Computed values

compound & space group & theory & formation energy [eV atom⁻¹] \\
\hline
hexagonal ScAuSn & P$\bar{6}$2m & r²SCAN & -0.67 \\